First-principles data

r²SCAN run on monoclinic Lu15YO24 (C2) finished: largest longitudinal e = 0.03 C/m², largest longitudinal d = 0.1 pC/N, largest shear d = 0.3 pC/N, size of hydrostatic d = 0.1 pC/N, largest longitudinal g = 1.3 mV m/N, largest thickness coupling k2 = 0.0 %
r2SCAN+U and HSE06 run on monoclinic Mn2VO3(PO4) (Cm) finished: largest longitudinal e = 2.22 C/m², largest longitudinal d = 61.1 pC/N, largest shear d = 77.8 pC/N, size of hydrostatic d = 26.9 pC/N, largest longitudinal g = 247 mV m/N, largest thickness coupling k2 = 32.6 %